The (11-20) facet of Co-Pt compound CoPt3 (R-3m) (film thickness 13.6 Å) was studied in DFT-PBEsol, where its vacuum work function equals 5.07 eV. Within rev-vdW-DF2, a (100) film of Mg-Pd-Al compound Mg4PdAl (about 10 Å thick, with indium in place of the outermost magnesium) is found to have a vacuum work function of 4.18 eV. Within DFT-r2SCAN, a (100) film of La-Pd compound La3Pd (about 7 Å thick, with yttrium in place of the outermost lanthanum) is found to have a vacuum work function of 2.99 eV. Within DFT-HSE06, the (110) facet of Mg-Sc-Zn compound MgSc2Zn (P4mm) (film thickness 11.1 Å) is found to have a vacuum work function of 3.31 eV. The (110) surface of Mg2ScZn (P4mm) (4.4 Å film) was studied in DFT-HSE06, where its vacuum work function equals 3.40 eV. The (110) facet of tin manganese telluride (Sn2MnTe4) (C2/m) (film thickness 11.7 Å) was studied in TM, where its vacuum work function equals 4.65 eV. A (001) film of Tm (thulium) (about 8 Å thick, with lanthanum in place of the outermost thulium) was studied in DFT-PBEsol, where its vacuum work function equals 2.95 eV. An Al_Si center in a sheet of SiTe2 (silicon ditelluride) (sublattice concentration 1/8) was studied in TPSS, where its vacuum work function equals 5.19 eV. The (0001) facet of La-Pd-Al compound La2Pd6Al (R-3m) (film thickness 5.8 Å) was studied in HLE17, where its vacuum work function equals 4.37 eV. Within v2-sregTM, a (101) film of Ta-Al compound Ta2Al (about 10 Å thick, with gallium in place of the outermost aluminum) is found to have a vacuum work function of 4.18 eV. Within rev-vdW-DF2, a (110) film of Mg-Y-Pt compound MgYPt2 (thickness t ≈ 7 Å) is found to have a vacuum work function of 4.05 eV. Within DFT-HSE06, the (100) facet of YMn2GeSi (I4mm) (film thickness 3.9 Å) (remark: doubtful) is found to have a vacuum work function of 3.94 eV.